tetragonal LiNiSn₄ in I4/mcm; GGA-PBE; magnetic moment per atom 0.00 μ_B/atom
ZrNbN2 in P-1; SevenNet-0 (machine-learned potential); atomic volume 11.6 A^3/atom
orthorhombic CsCu₂I₃ in Cmcm; AM05; electron effective mass 0.29 mₑ
tetragonal Fe₂PtNi₉ in P4/mmm, biaxial ε∥ = +3%, (001) plane; GGA-PBEsol; atomic volume 11.2 A^3/atom